We ran harmonic transition-state theory on rev-vdW-DF2 on the reaction Rh(acac)(cod)* → Rh(cyclo[CH2CH2CHCHCH2CHCHCH])(acac)* + H* on Rh(211) precovered with 7.9 O per nm² (1.78 nm² cell, acac: acetylacetonate, cod: 1,5-cyclooctadiene) (remark: this method missed its lab check on clean surfaces' barriers; the surface itself rearranges; the barrier may be too high, as the path starts above the reactants' lowest state; may be too fast, as any rise to the separated fragments isn't counted) and found that its decadic logarithm of the forward rate coefficient in s⁻¹ at 200 °C is 1.8, its decadic logarithm of the forward rate coefficient in s⁻¹ at 300 °C is 3.7 and its decadic logarithm of the forward rate coefficient in s⁻¹ at 400 °C is 5.1.
We ran harmonic transition-state theory on optB88-vdW//rev-vdW-DF2 on the reaction IrCp(CO)2* → Ir(cyclo[CCHCHCHCH])(CO)2* + H* on Ir(100) (remark: the same calculation in rev-vdW-DF2 missed its lab check on barriers; an adsorbate's ring lies on the surface, and has nearly left its metal; it probably has a faster way to split) and found that its decadic logarithm of the forward rate coefficient in s⁻¹ at 200 °C is 5.9, its decadic logarithm of the forward rate coefficient in s⁻¹ at 300 °C is 7.2, its decadic logarithm of the forward rate coefficient in s⁻¹ at 400 °C is 8.1 and its common logarithm of the rate constant of the back reaction in s⁻¹ per site, at 300 °C and unit coverages is 0.7.
When the loss of one H atom from adsorbed CH3CH2OH to the Mo(110) surface, leaving CH3CH2O* and H*, at a CO precoverage of 10.7 per nm² (supercell area of 1.12 nm²) is calculated with harmonic transition-state theory on optB88-vdW//rev-vdW-DF2 (remark: the same calculation in rev-vdW-DF2 missed its lab check on clean surfaces' barriers), the decadic logarithm of the forward rate coefficient in s⁻¹ at 200 °C is 9.6, the decadic logarithm of the forward rate coefficient in s⁻¹ at 300 °C is 10.2, the decadic logarithm of the forward rate coefficient in s⁻¹ at 400 °C is 10.6 and the common logarithm of the rate constant of the back reaction in s⁻¹ per site, at 300 °C and unit coverages is 1.0.
When the loss of one H atom from adsorbed CH3CH(CH3)OH to the Ru(0001) surface, leaving CH3CH(CH2)OH* and H*, at a CH2CHCH2 precoverage of 2.9 per nm² (supercell area of 1.02 nm²) is calculated with harmonic transition-state theory on rev-vdW-DF2 (remark: this method missed its lab check on clean surfaces' barriers; may be too fast, as any rise to the separated fragments isn't counted), the decadic logarithm of the forward rate coefficient in s⁻¹ at 200 °C is 4.6, the decadic logarithm of the forward rate coefficient in s⁻¹ at 300 °C is 5.9 and the decadic logarithm of the forward rate coefficient in s⁻¹ at 400 °C is 6.8.